Computed values

Task: estimate the PET-MAD-S 1.6 (machine-learned potential) result for Y4AsS3 [I4/mmm].
Answer: elastic constant C44 23.71 GPa, Poisson's ratio (Hill average) 0.288, longitudinal speed of sound in a polycrystal 5.401 km/s, transverse speed of sound in a polycrystal 2.944 km/s and elastic Debye temperature 348.9 K

Q: What does rigid-ion Morse (force field) give for Ba3NiO4 [R-3c] (+2.4% uniaxial strain along [11-20])?
A: The lowest optical phonon at the zone centre (negative if imaginary) is 40.74 cm⁻¹.

Q: What does SevenNet-0 (machine-learned potential) give for CaNiC [P42/mmc]?
A: The bulk modulus is 122 GPa.

Q: What does Stillinger-Weber (force field) give for Cd2Hg3STe4 [Cm] (ε_[010] = -0.8%, uniaxial) (remark: without LO-TO splitting)?
A: The highest zone-center phonon frequency is 329 cm-1.

Q: What does DFT-LDA give for YAlAs2 [P3m1]?
A: The computed band gap is 0.74 eV.

Task: estimate the r2SCAN meta-GGA result for BaLa2ZnSe5 [I4/mcm] (lattice parameters set to BaLa2ZnS5 values).
Answer: lowest optical phonon at the zone centre (negative if imaginary) 60.54 cm⁻¹

Q: What does optPBE-vdW give for LaCdSi2 [P-3m1]?
A: The density of states within about 0.2 eV of the Fermi level is 0.408 states/eV per atom.

Task: estimate the r2SCAN meta-GGA result for BaTaP2 [R-3m].
Answer: volume 22.4 Å³/atom